First-principles data

We ran a mean-field microkinetic model on RPBE//rev-vdW-DF2 (worse than guessing on published processes) on thermal (plasma-free) ALD of Mo on Mo(110), MoCl4 + CH3CH2OH chemistry (doses: 10 Pa for 2 s then 100 Pa for 10 s, with 5 s purges) (remark: this model missed its lab check; etching, with solid Mo2C favoured; that may be false, as this functional puts deposition too far uphill; not yet steady; etching may be this functional's error) and found that its net number of Mo atoms deposited per unit area per cycle at 400 °C is -0.94 atoms/nm².